formula & space group & case & theory & local spin population from Voronoi analysis [electrons] \\
\hline
4H-SiC & P63mc & P on C's site next to vanadium (V, which isn't a vacancy) on Si's site, 4H polytype, charge +1, spin 1/2, on the quasi-cubic site of C and the quasi-cubic site of Si, about Cs symmetry, nucleus: Si with 4 C at 1.86 to 1.89 Å, 3.22 Å from the atom with the most spin, mean of 2 alike & DD-PBE0 on HSE06 geometries & 0.004 \\
monoclinic HfO2 & P21/c & W on Hf's site next to Zr on Hf's site, charge +1, spin 1/2, about C1 symmetry, nucleus: Zr with 7 O at 2.04 to 2.29 Å, part of the defect, 3.45 Å from the atom with the most spin & DD-PBE0 on HSE06 geometries & 0.001 \\
HfZrO$_4$ & Pc & N–Sr defect pair (N$_{\mathrm{O}}$–Sr$_{\mathrm{Hf}}$), polar orthorhombic phase, Hf and Zr in alternate (001) planes, charge 0, spin 1/2, on the O site with 2 Hf and 1 Zr at a mean 2.11 Å, about C1 symmetry, nucleus: Hf with 7 O at 1.99 to 2.64 Å and 1 N at 2.17 Å, 2.17 Å from the atom with the most spin & DD-PBE0 on HSE06 geometries & -0.003 \\
HfSiO4 & I41/amd & Sn on Hf's site, charge +1, spin 1/2, about C1 symmetry, nucleus: Si with 4 O at 1.61 to 1.66 Å, 2.94 Å from the atom with the most spin & DD-PBE0 on HSE06 geometries & -0.004 \\